Computed values

- AgGaSTe (Cc): PET-MAD-S 1.6 (machine-learned potential) VRH shear modulus G 16.69 GPa, Hill Young's modulus E$_{H}$ 45.09 GPa, max. Γ phonon freq. (computed cell) 319.7 cm⁻¹, ν$_{VRH}$ 0.351, v$_{L}$ (polycrystal) 3.657 km/s, polycrystalline transverse sound velocity 1.752 km/s
- Sr$_{2}$MgAl$_{3}$ (Cm): HSE06 formation enthalpy -0.22 eV per atom
- LaAl2Si2 (P-3m1): HISS (remark: without LO-TO splitting) top zone-centre optical mode 387 cm⁻¹
- La$_{2}$CaTiO$_{6}$ (R$\bar{3}$): PBEsol stiffness matrix element C33 204.4 GPa, stiffness matrix element C44 36.15 GPa, ν$_{VRH}$ 0.319, v$_{L}$ (polycrystal) 5.755 km/s, polycrystalline transverse sound velocity 2.969 km/s, θ$_{D}$ from the mean sound velocity 416.7 K
- ZrIr$_{2}$Zn (P4/mmm), -1.5% biaxial strain in the (110) plane: HSE06 calculated electronic band gap 0.00 eV
- ZnPbP$_{2}$ (I$\bar{4}$2d): r2SCAN unit-cell edge length a 5.740 Å, cell parameter along the c axis 11.59 Å, density 5.819 g/cm^3, average distance from each atom to its closest neighbor 2.439 Å, shortest center-to-vertex distance in the Pb coordination polyhedron 2.619 Å, maximum first-shell Pb–neighbour separation r$_{max}$ 2.619 Å
- Sc$_{2}$SiO$_{2}$ (I4/mmm): HSE06 calculated electronic band gap 0.00 eV
- VRu$_{2}$Si (P4/mmm): RPA@r²SCAN formation enthalpy -0.51 eV per atom
- LuHBr$_{2}$ (P6$_{3}$/mmc): r²SCAN+D3(BJ) K$_{0}$ 31 GPa
- NbFe$_{2}$In (Fm$\bar{3}$m): MACE-MPA-0 (machine-learned potential) formation enthalpy 0.03 eV per atom
- BaFeSO$_{6}$ (P312): PBEsol (remark: doubtful: the gap is so narrow that the bands may be inverted) harmonic mean of the directional hole effective masses 2.069 m_e
- ordered CdS$_{0.2}$Se$_{0.4}$Te$_{0.4}$ (R3m): PBEsol (remark: without LO-TO splitting) top zone-centre optical mode 204 cm⁻¹
- BaSrPtGe (R3m): r2SCAN bulk resistivity at room temperature 70.3 micro-ohm cm
- HfCu (Pmma): HSE06 V/N 17.0 Å3/atom
- hafnium nitride bromide (HfNBr) (P4/nmm): DD-PBE0 calculated minimum direct band gap 3.875 eV
- Ba2CaPbSe4 (P2/m), on the lattice of Ba2CaPbTe4: LDA calculated minimum direct band gap 2.045 eV
- Sc$_{3}$Co (P6$_{3}$/mmc): HSE06 (remark: doubtful: it relaxed to a cell whose proportions differ from the given one's by over 8%) V/N 20.2 Å3/atom
- TiMoPtNi (Pmmm), on the lattice of VMoPtNi: SCAN net magnetization 0.00 μ_B/atom
- LaBiGa$_{2}$O$_{6}$ (Imm2): PBEsol K$_{0}$ 170 GPa
- ZrCl$_{3}$Br (Pmn2$_{1}$), on the lattice of SnCl3Br: HSE06+D3(BJ) (remark: without LO-TO splitting) top zone-centre optical mode 423 cm⁻¹
- ordered In$_{0.75}$Ga$_{0.25}$Se$_{0.75}$S$_{0.25}$ (R3m), +3% shear strain between [1-100] and [0001]: rVV10 softest optical mode frequency at q = 0 (negative if unstable) 13.67 cm⁻¹
- Zn$_{3}$RhGa$_{2}$ (Immm): MACE-MPA-0 (machine-learned potential) K$_{0}$ 75 GPa
- In2Al2AsBi3 (P-4m2): r2SCAN VRH shear modulus G 21.55 GPa, Hill Young's modulus E$_{H}$ 55.70 GPa, stiffness matrix element C11 76.19 GPa, stiffness matrix element C12 24.58 GPa, stiffness matrix element C13 34.08 GPa, stiffness matrix element C33 64.62 GPa
- ordered ZnSe$_{0.75}$Te$_{0.25}$ (Pmm2): BEEF-vdW (remark: doubtful: it relaxed to a cell whose proportions differ from the given one's by over 8%) V/N 27.2 Å3/atom